r2SCAN+rVV10 predicts that MgCdCa2O4 (#160) has an electron effective mass of 0.37 m_0. r2SCAN+D3(BJ) gives HgPO2I (P21/m) an electron effective mass of 0.86 m_0. DFT-r2SCAN gives SrCa2TeSe2 (#8) (remark: doubtful) an electron effective mass of 0.38 m_0. DFT-r2SCAN predicts that Ag2AlBO4 (#82) has an electron effective mass of 0.39 m_0. DFT-r2SCAN gives Cs2SnCl4IBr (#107) an electron effective mass of 0.49 m_0. DFT-PBEsol predicts that AcInSe2 (#11) has an electron effective mass of 0.44 m_0. DFT-r2SCAN predicts that ZnSc2SnN4 (I-4) has an electron effective mass of 0.52 m_0. DFT-r2SCAN gives Al3B2P3As2 (#160) (remark: doubtful) an electron effective mass of 0.27 m_0. DFT-r2SCAN predicts that TiSi3C4 (#115) (remark: doubtful) has an electron effective mass of 0.37 m_0. optB88-vdW gives MgZn3TeS2Se (#38) an electron effective mass of 0.12 m_0. DFT-r2SCAN predicts that YPO2S (P3m1) (remark: doubtful) has an electron effective mass of 0.99 m_0. r2SCAN+D3(BJ)-ATM gives Zn2SnSe4 (#82) an electron effective mass of 0.15 m_0.